First-principles data

Hf2Si, slab cut parallel to the (100) plane, roughly 10 angstroms thick by DFT (PBEsol) => cell length a 5.143 Å, b-axis length 6.511 Å, mean distance to the closest neighbouring atom 2.678 Å, vertical distance between the top and bottom atoms 8.240 Å